Relaxed structures from a DFT study of these cases, among others:
- HfCl4 adsorbed on a full inhibitor layer of pinacolborane (bound by HBpin + H* → BC6H12O2* + H2; 3.3 per nm²) on amorphous HfO2 with 6.7 OH per nm²
- the reaction O-[C6H12BO2]* + HfCl4 → O-HfCl3* + [C6H12BO2]Cl at a full inhibitor layer of pinacolborane (bound by HBpin + H* → BC6H12O2* + H2; 3.3 per nm²) on amorphous HfO2 with 6.7 OH per nm²
- the reaction O-H* + HfCl4 → O-HfCl3* + HCl at a full inhibitor layer of pinacolborane (bound by HBpin + H* → BC6H12O2* + H2; 3.3 per nm²) on amorphous HfO2 with 6.7 OH per nm²
- the reaction HfCl4 → HfCl3* + Cl* at a full inhibitor layer of pinacolborane (bound by HBpin + H* → BC6H12O2* + H2; 3.3 per nm²) on amorphous HfO2 with 6.7 OH per nm²
- HfCl4 adsorbed on a full inhibitor layer of pinacolborane (bound by HBpin + H* → BC6H12O2* + H2; 3.3 per nm²), less one molecule per cell, on amorphous HfO2 with 6.7 OH per nm²
- the reaction HfCl4 → HfCl3* + Cl* at a full inhibitor layer of pinacolborane (bound by HBpin + H* → BC6H12O2* + H2; 3.3 per nm²), less one molecule per cell, on amorphous HfO2 with 6.7 OH per nm²
- the reaction O-H* + HfCl4 → O-HfCl3* + HCl at a full inhibitor layer of pinacolborane (bound by HBpin + H* → BC6H12O2* + H2; 3.3 per nm²), less one molecule per cell, on amorphous HfO2 with 6.7 OH per nm²
- the reaction HfCl4 → HfCl4* (between the inhibitors) at a full inhibitor layer of pinacolborane (bound by HBpin + H* → BC6H12O2* + H2; 3.3 per nm²), less one molecule per cell, on amorphous HfO2 with 6.7 OH per nm²

They can include metastable forms and reference structures, such as a clean host or a free molecule. Learned potentials proposed many of the starting structures, and made any amorphous part.

A slab (B3C18Cl4H47Hf29O69), relaxed in r2SCAN+rVV10 with the first 49 atoms held:
170
Lattice="11.0452 0 0 -0.3012 10.8186 0 0 0 32.5" pbc="T T F"
H 3.936 6.808 6
O 4.147 7.473 6.655
H 0.503 1.544 7.021
H 2.618 3.776 7.005
O 1.034 0.885 7.479
O 1.971 3.436 7.627
H 6.892 8.544 7.691
O 1.544 9.102 7.869
O 9.528 8.735 8.066
Hf 3.057 7.979 8.209
H 4.377 10.627 8.22
O 2.018 6.307 8.3
O 4.565 9.685 8.312
O 6.901 8.257 8.61
Hf -0.088 9.996 8.559
O 10.165 4.413 8.75
Hf 2.333 1.742 8.914
O 4.261 1.958 8.916
Hf 1.026 4.792 8.981
H 6.879 6.044 8.958
O 9.872 0.572 9.287
O 6.962 5.309 9.578
O 7.571 2.533 9.751
Hf 8.725 8.243 9.782
O 1.72 0.124 9.932
Hf 5.617 9.168 10.042
O 1.548 3.061 10.13
Hf 8.717 4.309 10.109
O 3.958 7.954 10.117
Hf 5.618 2.347 10.356
O 9.403 6.454 10.389
O 10.53 9.066 10.431
O 5.564 0.263 10.567
Hf 8.797 1.012 10.78
O 7.66 9.826 10.836
O 0.983 5.385 10.872
O 5.046 4.194 10.951
O 6.887 7.56 10.973
O 9.74 2.813 11.216
Hf 6.206 5.764 11.69
O 1.466 8.172 11.661
Hf 0.733 10.249 11.7
Hf -0.152 6.857 11.828
Hf 0.517 3.438 11.92
O 7.726 4.499 11.956
O 4.279 2.079 12.061
O 6.846 1.814 12.203
Hf 3.387 7.977 12.179
O 5.192 9.052 12.168
O 9.953 0.174 12.269
O 0.981 1.478 12.337
O 4.171 6.115 12.338
Hf 5.162 0.301 12.641
O 10.285 5.04 12.58
O 2.792 10.188 12.553
Hf 4.038 3.986 12.794
O 9.399 8.104 12.81
Hf 7.376 8.676 12.762
O 2.086 3.911 13.153
O 6.758 6.862 13.469
O 6.704 10.45 13.492
Hf 7.483 3.132 13.589
O 5.797 4.294 13.602
O 0.444 9.908 13.73
O 0.406 6.872 13.894
Hf 10.783 1.062 13.989
O -0.065 3.155 14.183
O 3.015 8.121 14.239
O 8.86 1.742 14.287
O 4.454 0.102 14.542
Hf 10.257 5.148 14.561
O 8.299 4.707 14.822
Hf 10.157 8.605 14.756
Hf 2.253 10.096 14.756
H 5.734 4.945 14.894
O 7.896 8.723 14.905
O 1.58 1.227 15.045
O 6.52 1.889 14.989
O 3.194 5.215 15.041
Hf 7.895 0.154 15.147
O 3.898 2.881 15.128
Hf 1.851 3.32 15.126
Hf 7.495 6.617 15.386
Hf 1.925 6.821 15.367
O 9.605 10.516 15.393
O 9.524 6.824 15.591
O 0.773 5.059 15.789
O 5.83 5.38 15.825
O 0.98 8.633 15.861
Hf 4.91 1.394 16.036
O 6.567 0.099 16.742
O 3.095 10.762 16.716
Hf 4.177 4.73 16.801
O 3.018 6.558 17.127
O 2.405 3.56 17.233
H 8.716 3.618 17.347
O 7.2 7.066 17.302
H 2.755 0.064 17.422
H 6.247 10.154 17.367
H 8.639 1.858 17.504
O 0.184 2.813 17.49
O 5.05 2.861 17.526
H 10.212 5.411 17.895
C 8.863 2.786 18.036
B 1.277 3.518 17.97
H 3.091 6.931 18.008
B 7.003 7.691 18.442
H 5.144 2.859 18.494
O 6.507 9.001 18.511
H 10.429 0.601 18.551
C 10.274 2.735 18.584
O 4.63 5.358 18.697
H 8.135 2.879 18.847
C 10.047 5.267 18.965
O 1.07 4.076 19.205
H 8.975 5.304 19.165
C 10.542 1.407 19.28
C 10.678 3.973 19.454
H 10.516 6.103 19.488
H 4.245 9.599 19.548
H 7.911 0.243 19.63
H 9.053 9.227 19.583
H 6.187 0.614 19.653
H 0.516 1.373 19.676
O 7.308 7.216 19.707
B 4.648 4.851 19.919
C 6.331 9.34 19.907
H 9.85 1.238 20.106
Cl 1.397 8.423 20.075
C 6.662 10.806 20.099
O 4.804 3.478 20.179
H 4.656 7.989 20.18
C 4.88 9.056 20.252
C 7.331 8.356 20.592
C 8.763 8.883 20.579
H 9.419 8.053 20.848
C 10.451 3.792 20.94
H 9.389 3.628 21.14
O 4.499 5.563 21.102
H 7.021 0.222 21.165
H 6.957 2.559 21.255
H -0.028 2.95 21.338
H 4.646 9.391 21.264
H 8.903 9.702 21.287
H 2.333 4.066 21.355
H 10.757 4.694 21.471
H 4.916 1.175 21.626
C 4.988 3.323 21.606
H 6.919 4.301 21.563
H 3.327 1.945 21.72
C 6.492 3.339 21.859
C 4.364 2.015 22.049
H 5.968 7.4 21.959
C 6.924 7.92 21.983
C 4.277 4.601 22.161
C 2.768 4.426 22.288
Hf 1.094 8.776 22.328
H 7.68 7.244 22.388
H 2.328 5.401 22.511
Cl 0.555 0.076 22.69
H 6.85 8.783 22.651
H 6.731 3.154 22.907
H 4.392 1.925 23.138
H 2.504 3.744 23.099
H 5.913 5.389 23.347
Cl 10.78 7.168 23.271
C 4.863 5.124 23.457
Cl 3.096 8.671 23.458
H 4.316 6.012 23.775
H 4.772 4.371 24.244

A slab (B3C18Cl4H47Hf29O69), relaxed in r2SCAN+rVV10 with the first 49 atoms held:
170
Lattice="11.0452 0 0 -0.3012 10.8186 0 0 0 32.5" pbc="T T F"
H 3.936 6.808 6
O 4.147 7.473 6.655
H 0.503 1.544 7.021
H 2.618 3.776 7.005
O 1.034 0.885 7.479
O 1.971 3.436 7.627
H 6.892 8.544 7.691
O 1.544 9.102 7.869
O 9.528 8.735 8.066
Hf 3.057 7.979 8.209
H 4.377 10.627 8.22
O 2.018 6.307 8.3
O 4.565 9.685 8.312
O 6.901 8.257 8.61
Hf -0.088 9.996 8.559
O 10.165 4.413 8.75
Hf 2.333 1.742 8.914
O 4.261 1.958 8.916
Hf 1.026 4.792 8.981
H 6.879 6.044 8.958
O 9.872 0.572 9.287
O 6.962 5.309 9.578
O 7.571 2.533 9.751
Hf 8.725 8.243 9.782
O 1.72 0.124 9.932
Hf 5.617 9.168 10.042
O 1.548 3.061 10.13
Hf 8.717 4.309 10.109
O 3.958 7.954 10.117
Hf 5.618 2.347 10.356
O 9.403 6.454 10.389
O 10.53 9.066 10.431
O 5.564 0.263 10.567
Hf 8.797 1.012 10.78
O 7.66 9.826 10.836
O 0.983 5.385 10.872
O 5.046 4.194 10.951
O 6.887 7.56 10.973
O 9.74 2.813 11.216
Hf 6.206 5.764 11.69
O 1.466 8.172 11.661
Hf 0.733 10.249 11.7
Hf -0.152 6.857 11.828
Hf 0.517 3.438 11.92
O 7.726 4.499 11.956
O 4.279 2.079 12.061
O 6.846 1.814 12.203
Hf 3.387 7.977 12.179
O 5.192 9.052 12.168
O 9.955 0.175 12.268
O 0.983 1.48 12.338
O 4.172 6.116 12.341
Hf 5.164 0.301 12.641
O 10.284 5.041 12.58
O 2.791 10.189 12.554
Hf 4.04 3.982 12.798
O 9.399 8.105 12.811
Hf 7.376 8.675 12.762
O 2.086 3.919 13.153
O 6.76 6.862 13.469
O 6.706 10.45 13.492
Hf 7.483 3.134 13.587
O 5.799 4.298 13.605
O 0.444 9.909 13.73
O 0.407 6.872 13.893
Hf 10.782 1.063 13.989
O -0.065 3.155 14.181
O 3.015 8.121 14.24
O 8.86 1.744 14.288
O 4.456 0.096 14.542
Hf 10.257 5.148 14.56
O 8.3 4.708 14.823
Hf 10.155 8.607 14.756
Hf 2.253 10.096 14.757
H 5.732 4.952 14.895
O 7.896 8.723 14.907
O 1.578 1.227 15.047
O 6.518 1.89 14.985
O 3.196 5.22 15.047
Hf 7.893 0.156 15.147
O 3.896 2.877 15.106
Hf 1.851 3.319 15.122
Hf 7.498 6.619 15.387
Hf 1.923 6.822 15.366
O 9.603 10.517 15.392
O 9.526 6.826 15.59
O 0.773 5.058 15.787
O 5.828 5.387 15.827
O 0.979 8.634 15.861
Hf 4.906 1.398 16.029
O 6.566 0.107 16.742
O 3.092 10.767 16.715
Hf 4.175 4.741 16.805
O 3.009 6.562 17.131
O 2.407 3.555 17.227
H 8.717 3.638 17.334
O 7.216 7.061 17.308
H 2.746 0.084 17.413
H 6.257 10.163 17.369
H 8.627 1.884 17.538
O 0.181 2.819 17.502
O 5.046 2.868 17.519
H 10.23 5.434 17.837
C 8.858 2.824 18.045
B 1.277 3.531 17.965
H 3.068 6.936 18.013
B 7.024 7.692 18.446
H 5.146 2.863 18.486
O 6.559 9.013 18.51
H 10.41 0.642 18.621
C 10.268 2.778 18.596
O 4.629 5.364 18.699
H 8.131 2.945 18.853
C 10.063 5.322 18.909
H 8.992 5.375 19.109
O 1.073 4.118 19.187
C 10.525 1.467 19.328
C 10.679 4.036 19.435
H 10.542 6.167 19.408
H 4.267 9.609 19.476
H 9.066 9.201 19.643
H 7.937 0.238 19.695
H 6.214 0.618 19.652
H 0.497 1.438 19.729
O 7.297 7.208 19.715
B 4.637 4.858 19.922
C 6.339 9.339 19.903
H 4.652 7.99 20.1
C 6.668 10.801 20.123
H 9.829 1.325 20.157
O 4.804 3.488 20.185
Cl 1.392 8.552 20.154
C 4.875 9.055 20.196
C 7.312 8.343 20.607
C 8.75 8.857 20.63
C 10.442 3.897 20.925
H 9.393 8.022 20.916
H 9.377 3.75 21.122
O 4.46 5.57 21.102
H 6.985 0.207 21.192
H 4.606 9.377 21.202
H 6.938 2.577 21.313
H -0.048 3.062 21.35
H 2.309 4.046 21.308
H 8.877 9.674 21.345
H 10.754 4.812 21.432
H 4.898 1.185 21.633
C 4.958 3.334 21.617
H 6.884 4.321 21.612
H 3.303 1.946 21.69
C 6.455 3.358 21.903
H 5.91 7.391 21.936
C 4.331 2.02 22.045
C 6.869 7.903 21.986
C 2.716 4.416 22.25
C 4.224 4.607 22.156
H 7.609 7.217 22.404
Hf 1.098 8.944 22.4
H 2.257 5.386 22.452
Cl 0.474 0.214 22.734
H 6.787 8.762 22.657
H 6.671 3.179 22.958
H 4.334 1.928 23.133
H 2.44 3.735 23.057
H 5.83 5.403 23.378
Cl -0.193 7.306 23.384
C 4.777 5.142 23.461
Cl 3.123 8.932 23.496
H 4.225 6.038 23.75
H 4.66 4.402 24.256

A slab (B3C18H47Hf28O69), relaxed in r2SCAN+rVV10 with the first 49 atoms held:
165
Lattice="11.0452 0 0 -0.3012 10.8186 0 0 0 32.5" pbc="T T F"
H 3.936 6.808 6
O 4.147 7.473 6.655
H 0.503 1.544 7.021
H 2.618 3.776 7.005
O 1.034 0.885 7.479
O 1.971 3.436 7.627
H 6.892 8.544 7.691
O 1.544 9.102 7.869
O 9.528 8.735 8.066
Hf 3.057 7.979 8.209
H 4.377 10.627 8.22
O 2.018 6.307 8.3
O 4.565 9.685 8.312
O 6.901 8.257 8.61
Hf -0.088 9.996 8.559
O 10.165 4.413 8.75
Hf 2.333 1.742 8.914
O 4.261 1.958 8.916
Hf 1.026 4.792 8.981
H 6.879 6.044 8.958
O 9.872 0.572 9.287
O 6.962 5.309 9.578
O 7.571 2.533 9.751
Hf 8.725 8.243 9.782
O 1.72 0.124 9.932
Hf 5.617 9.168 10.042
O 1.548 3.061 10.13
Hf 8.717 4.309 10.109
O 3.958 7.954 10.117
Hf 5.618 2.347 10.356
O 9.403 6.454 10.389
O 10.53 9.066 10.431
O 5.564 0.263 10.567
Hf 8.797 1.012 10.78
O 7.66 9.826 10.836
O 0.983 5.385 10.872
O 5.046 4.194 10.951
O 6.887 7.56 10.973
O 9.74 2.813 11.216
Hf 6.206 5.764 11.69
O 1.466 8.172 11.661
Hf 0.733 10.249 11.7
Hf -0.152 6.857 11.828
Hf 0.517 3.438 11.92
O 7.726 4.499 11.956
O 4.279 2.079 12.061
O 6.846 1.814 12.203
Hf 3.387 7.977 12.179
O 5.192 9.052 12.168
O 9.953 0.174 12.269
O 0.981 1.478 12.337
O 4.172 6.116 12.339
Hf 5.163 0.301 12.64
O 10.285 5.04 12.58
O 2.791 10.187 12.552
Hf 4.039 3.986 12.795
O 9.399 8.103 12.808
Hf 7.376 8.677 12.762
O 2.087 3.907 13.153
O 6.757 6.864 13.472
O 6.703 10.451 13.493
Hf 7.483 3.132 13.59
O 5.797 4.292 13.604
O 0.444 9.908 13.73
O 0.404 6.873 13.895
Hf 10.781 1.062 13.989
O -0.067 3.155 14.182
O 3.016 8.121 14.238
O 8.859 1.74 14.287
O 4.452 0.104 14.54
Hf 10.254 5.149 14.56
O 8.297 4.708 14.823
Hf 10.156 8.604 14.755
Hf 2.252 10.095 14.756
H 5.742 4.939 14.9
O 7.899 8.727 14.899
O 1.579 1.226 15.046
O 6.521 1.888 14.993
O 3.195 5.214 15.037
Hf 7.894 0.151 15.15
O 3.898 2.881 15.134
Hf 1.849 3.318 15.125
Hf 7.49 6.625 15.39
Hf 1.926 6.82 15.366
O 9.605 10.516 15.394
O 9.518 6.826 15.592
O 0.772 5.06 15.785
O 5.835 5.373 15.832
O 0.981 8.632 15.86
Hf 4.911 1.389 16.038
O 6.566 0.092 16.745
O 3.099 10.755 16.712
Hf 4.176 4.72 16.797
O 3.02 6.549 17.124
O 2.396 3.556 17.233
H 8.708 3.662 17.29
O 7.169 7.123 17.29
H 2.764 0.057 17.423
H 6.219 10.155 17.379
H 8.604 1.909 17.493
O 0.167 2.824 17.489
O 5.042 2.85 17.532
H 10.228 5.441 17.812
C 8.836 2.847 18.003
B 1.261 3.531 17.963
H 3.098 6.93 18.001
B 6.953 7.718 18.445
H 5.14 2.849 18.499
O 6.378 8.993 18.543
H 10.387 0.657 18.58
C 10.239 2.789 18.571
O 4.646 5.347 18.688
H 8.101 2.972 18.802
C 10.051 5.334 18.883
H 8.98 5.401 19.075
O 1.048 4.114 19.185
C 10.472 1.473 19.301
C 10.65 4.043 19.416
H 10.536 6.176 19.383
H 8.969 9.312 19.617
H 7.751 0.258 19.656
H 6.016 0.576 19.699
H 0.426 1.44 19.742
O 7.308 7.242 19.696
H 4.121 9.531 19.658
B 4.65 4.85 19.915
C 6.226 9.316 19.947
H 9.739 1.32 20.096
C 6.514 10.792 20.136
O 4.796 3.48 20.193
H 4.595 7.914 20.225
C 4.79 8.983 20.326
C 7.281 8.365 20.605
C 8.687 8.957 20.61
C 10.395 3.906 20.902
H 9.39 8.174 20.899
H 9.327 3.763 21.085
O 4.492 5.577 21.087
H 6.88 0.21 21.2
H 6.921 2.564 21.32
H 10.942 3.068 21.333
H 2.314 4.084 21.305
H 8.779 9.784 21.316
H 10.705 4.819 21.412
H 4.57 9.277 21.354
C 4.951 3.343 21.627
H 6.887 4.309 21.613
H 4.864 1.196 21.685
H 3.281 1.977 21.724
C 6.449 3.352 21.908
H 5.965 7.318 21.949
C 6.898 7.875 21.985
C 4.309 2.047 22.078
C 4.235 4.63 22.15
C 2.723 4.468 22.24
H 2.282 5.45 22.418
H 7.682 7.216 22.365
H 6.796 8.714 22.678
H 6.666 3.174 22.963
H 2.434 3.806 23.059
H 4.311 1.979 23.168
H 5.848 5.406 23.379
C 4.789 5.169 23.454
H 4.253 6.08 23.728
H 4.648 4.441 24.255

A slab (B3C18Cl4H47Hf29O69), relaxed in r2SCAN+rVV10 with the first 49 atoms held:
170
Lattice="11.0452 0 0 -0.3012 10.8186 0 0 0 32.5" pbc="T T F"
H 3.936 6.808 6
O 4.147 7.473 6.655
H 0.503 1.544 7.021
H 2.618 3.776 7.005
O 1.034 0.885 7.479
O 1.971 3.436 7.627
H 6.892 8.544 7.691
O 1.544 9.102 7.869
O 9.528 8.735 8.066
Hf 3.057 7.979 8.209
H 4.377 10.627 8.22
O 2.018 6.307 8.3
O 4.565 9.685 8.312
O 6.901 8.257 8.61
Hf -0.088 9.996 8.559
O 10.165 4.413 8.75
Hf 2.333 1.742 8.914
O 4.261 1.958 8.916
Hf 1.026 4.792 8.981
H 6.879 6.044 8.958
O 9.872 0.572 9.287
O 6.962 5.309 9.578
O 7.571 2.533 9.751
Hf 8.725 8.243 9.782
O 1.72 0.124 9.932
Hf 5.617 9.168 10.042
O 1.548 3.061 10.13
Hf 8.717 4.309 10.109
O 3.958 7.954 10.117
Hf 5.618 2.347 10.356
O 9.403 6.454 10.389
O 10.53 9.066 10.431
O 5.564 0.263 10.567
Hf 8.797 1.012 10.78
O 7.66 9.826 10.836
O 0.983 5.385 10.872
O 5.046 4.194 10.951
O 6.887 7.56 10.973
O 9.74 2.813 11.216
Hf 6.206 5.764 11.69
O 1.466 8.172 11.661
Hf 0.733 10.249 11.7
Hf -0.152 6.857 11.828
Hf 0.517 3.438 11.92
O 7.726 4.499 11.956
O 4.279 2.079 12.061
O 6.846 1.814 12.203
Hf 3.387 7.977 12.179
O 5.192 9.052 12.168
O 9.975 0.159 12.251
O 0.99 1.47 12.329
O 4.17 6.116 12.324
O 10.296 5.074 12.597
O 2.806 10.187 12.553
Hf 5.192 0.325 12.653
Hf 4.041 3.997 12.796
O 9.369 8.102 12.783
Hf 7.322 8.675 12.763
O 2.091 3.914 13.128
O 6.721 6.867 13.48
O 6.706 10.463 13.499
Hf 7.468 3.145 13.604
O 5.791 4.294 13.612
O 0.469 9.849 13.762
Hf 10.761 1.07 13.975
O 0.389 6.946 13.962
O 10.954 3.167 14.133
O 2.999 8.078 14.196
O 8.842 1.753 14.303
O 4.491 0.035 14.576
Hf 10.23 5.165 14.573
Hf 10.043 8.58 14.674
Hf 2.323 10.015 14.673
O 8.272 4.714 14.814
O 7.885 8.722 14.865
O 1.513 1.265 15.017
O 6.485 1.877 14.979
H 5.7 4.941 14.968
O 3.254 5.187 15.008
Hf 1.834 3.317 15.099
Hf 7.895 0.156 15.171
O 3.893 2.819 15.158
O 9.585 10.497 15.293
Hf 7.437 6.619 15.434
Hf 2.004 6.719 15.397
O 9.482 6.843 15.584
O 0.793 5.043 15.714
O 5.809 5.349 15.893
Hf 4.931 1.357 16.077
O 1.321 8.671 16.107
H 2.264 0.896 16.504
O 2.985 0.241 16.668
O 6.64 0.138 16.808
Hf 4.161 4.597 16.879
H 9.135 4.708 17.087
O 2.359 3.385 17.181
O 2.766 6.155 17.235
O 7.199 7.239 17.274
Cl 4.181 8.749 17.31
H 8.434 2.538 17.532
O 0.047 2.989 17.518
H 6.414 10.277 17.522
O 5.04 2.752 17.586
B 1.273 3.399 18.005
H 10.433 5.546 17.974
Hf 1.93 9.51 18.01
C 9.62 4.823 18.058
H 2.718 6.536 18.126
Cl 10.718 10.304 18.066
C 8.945 2.484 18.5
C 10.103 3.455 18.497
B 7.265 7.77 18.497
H 5.202 2.743 18.553
H 9.273 1.463 18.669
O 4.728 5.236 18.677
H 8.868 5.223 18.741
O 7.061 9.126 18.745
H 8.214 2.764 19.261
O 1.254 3.803 19.303
O 7.576 7.073 19.645
Cl 1.624 7.713 19.566
Cl 2.912 0.298 19.662
C -0.092 3.523 19.814
H 9.678 8.699 19.825
H 0.217 1.374 19.904
B 4.864 4.776 19.924
H 4.948 9.955 20.042
H 7.243 0.594 20.127
O 5.191 3.442 20.193
C 6.973 9.276 20.199
H 8.574 10.728 20.207
H 10.726 5.618 20.268
H 5.082 8.214 20.312
C -0.043 2.203 20.561
C 5.505 9.186 20.574
C 7.553 10.622 20.569
C 10.564 4.653 20.742
C 7.8 8.05 20.701
C 9.293 8.316 20.769
H 10.035 1.996 21.026
H 9.512 4.569 21.025
H 9.808 7.383 20.994
O 4.663 5.496 21.081
H 0.711 2.264 21.348
H 2.677 3.745 21.312
H 7.414 2.733 21.369
H 7.199 4.485 21.546
C 5.374 3.327 21.636
H 0.124 4.607 21.648
H 9.536 9.032 21.556
H 5.363 9.346 21.644
H 5.522 1.185 21.675
H 7.548 10.754 21.654
H 3.871 1.779 21.808
C 6.862 3.509 21.902
H 6.284 7.118 21.919
C 7.305 7.477 22.011
C 4.899 1.97 22.105
C 3.033 4.197 22.239
C 4.518 4.526 22.153
H 7.948 6.645 22.305
H 2.487 5.129 22.389
H 7.355 8.232 22.799
H 7.093 3.419 22.965
H 2.818 3.525 23.072
H 4.974 1.905 23.193
H 6.034 5.453 23.406
C 4.998 5.127 23.458
H 4.378 5.99 23.708
H 4.901 4.396 24.263

A slab (B3C18Cl4H47Hf29O69), relaxed in r2SCAN+rVV10 with the first 49 atoms held:
170
Lattice="11.0452 0 0 -0.3012 10.8186 0 0 0 32.5" pbc="T T F"
H 3.936 6.808 6
O 4.147 7.473 6.655
H 0.503 1.544 7.021
H 2.618 3.776 7.005
O 1.034 0.885 7.479
O 1.971 3.436 7.627
H 6.892 8.544 7.691
O 1.544 9.102 7.869
O 9.528 8.735 8.066
Hf 3.057 7.979 8.209
H 4.377 10.627 8.22
O 2.018 6.307 8.3
O 4.565 9.685 8.312
O 6.901 8.257 8.61
Hf -0.088 9.996 8.559
O 10.165 4.413 8.75
Hf 2.333 1.742 8.914
O 4.261 1.958 8.916
Hf 1.026 4.792 8.981
H 6.879 6.044 8.958
O 9.872 0.572 9.287
O 6.962 5.309 9.578
O 7.571 2.533 9.751
Hf 8.725 8.243 9.782
O 1.72 0.124 9.932
Hf 5.617 9.168 10.042
O 1.548 3.061 10.13
Hf 8.717 4.309 10.109
O 3.958 7.954 10.117
Hf 5.618 2.347 10.356
O 9.403 6.454 10.389
O 10.53 9.066 10.431
O 5.564 0.263 10.567
Hf 8.797 1.012 10.78
O 7.66 9.826 10.836
O 0.983 5.385 10.872
O 5.046 4.194 10.951
O 6.887 7.56 10.973
O 9.74 2.813 11.216
Hf 6.206 5.764 11.69
O 1.466 8.172 11.661
Hf 0.733 10.249 11.7
Hf -0.152 6.857 11.828
Hf 0.517 3.438 11.92
O 7.726 4.499 11.956
O 4.279 2.079 12.061
O 6.846 1.814 12.203
Hf 3.387 7.977 12.179
O 5.192 9.052 12.168
O 9.966 0.173 12.235
O 0.999 1.481 12.309
O 4.166 6.11 12.338
O 2.803 10.211 12.536
Hf 5.184 0.303 12.639
O 10.287 5.059 12.559
Hf 4.036 3.979 12.727
O 9.371 8.105 12.801
Hf 7.348 8.666 12.77
O 2.121 3.944 13.225
O 6.716 6.857 13.487
O 6.709 10.453 13.497
Hf 7.452 3.121 13.616
O 5.738 4.258 13.625
O 0.432 9.879 13.717
Hf 10.753 1.061 13.949
O 0.366 6.917 13.963
O 10.951 3.131 14.087
O 2.877 8.127 14.199
O 8.833 1.741 14.28
O 4.47 0.107 14.535
Hf 10.211 5.141 14.528
Hf 10.063 8.605 14.741
Hf 2.277 10.111 14.694
O 8.251 4.696 14.771
O 7.883 8.72 14.892
O 1.527 1.226 15.008
O 6.517 1.868 15.034
H 5.752 4.849 15.009
Hf 7.886 0.145 15.171
Hf 1.823 3.251 15.161
O 3.896 2.881 15.326
O 9.581 10.531 15.318
O 3.22 5.318 15.402
Hf 7.446 6.606 15.429
Hf 1.863 6.749 15.478
O 0.755 4.934 15.638
O 9.459 6.803 15.555
O 5.892 5.225 15.949
O 0.984 8.849 15.938
Hf 4.935 1.29 16.116
O 3.291 0.11 16.669
O 6.262 10.817 16.777
H 8.899 4.332 16.899
Hf 4.245 4.454 16.879
Cl 3.651 8.047 17.184
O 2.298 3.527 17.307
O 7.147 7.172 17.294
H 8.473 2.117 17.38
O 1.17 6.67 17.397
H 2.789 0.234 17.489
O 0.032 2.921 17.506
H 6.297 10.12 17.477
O 5.086 2.652 17.68
H 10.023 5.36 17.83
C 9.313 4.532 17.888
Hf 1.173 8.479 17.91
B 1.159 3.531 18.025
Cl 9.859 8.978 18.006
C 8.973 2.112 18.353
C 9.962 3.257 18.389
H 9.455 1.146 18.502
H 8.478 4.833 18.525
B 7.091 7.697 18.516
H 5.042 2.654 18.66
O 4.276 5.18 18.73
O 6.668 9.003 18.757
H 8.193 2.249 19.106
O 0.949 4.033 19.305
Cl 1.828 10.276 19.498
C 10.694 3.47 19.748
H 1.241 5.815 19.741
O 7.416 7.042 19.689
H 0.41 1.436 19.793
H 4.432 9.715 19.852
B 4.314 4.664 19.962
H 6.601 0.458 20.056
H 4.636 7.989 20.137
O 4.557 3.304 20.194
H 9.869 5.428 20.217
C 6.468 9.152 20.189
Cl 1.329 7.013 20.305
H 7.961 10.716 20.292
H 9.265 8.939 20.398
C 4.98 8.98 20.441
C 10.973 2.155 20.454
C 6.923 10.544 20.575
C 10.017 4.454 20.677
H 10.039 1.718 20.812
C 7.337 7.986 20.79
H 9.037 4.064 20.961
O 4.134 5.347 21.144
H 6.777 2.468 21.237
C 8.748 8.4 21.187
H 0.573 2.318 21.317
H 9.324 7.501 21.414
H 2.092 3.738 21.451
H 6.654 4.209 21.543
H 4.729 9.129 21.493
H 4.822 0.988 21.581
C 4.778 3.134 21.621
H 10.609 4.574 21.587
H 3.2 1.657 21.722
H 5.732 6.851 21.702
H 6.816 10.704 21.651
C 6.281 3.228 21.843
C 4.234 1.784 22.039
C 6.689 7.289 21.969
H 8.725 9.022 22.084
C 4.009 4.365 22.206
H 7.357 6.495 22.315
C 2.521 4.106 22.381
H 2.031 5.048 22.633
H 6.546 7.987 22.797
H 6.545 3.055 22.888
H 4.291 1.669 23.123
H 2.327 3.386 23.178
H 5.638 5.202 23.38
C 4.594 4.921 23.489
H 4.031 5.805 23.789
H 4.512 4.179 24.287
